Simulation summary

BaSrHgGe (F-43m) by Slack's formula on r2SCAN's elastic constants -> κ_lat at 300 K from Slack's equation 6.2 W/m-K
SnCs5P3 (P21/c, monoclinic) by Slack's formula on r2SCAN's elastic constants -> κ_lat at 300 K from Slack's equation 0.2 W/m-K